DFT results

Calculations on AlEt3 adsorbed on θ-TaN(0001), with a full layer of NH in the places of the next N (non-dissociative adsorption, θ = 1.12 nm⁻²) with vdW-DF2 (remark: an idealized termination) yield a shortest interfacial Al-N bond, adsorbate Al to substrate N of 2.23 Å.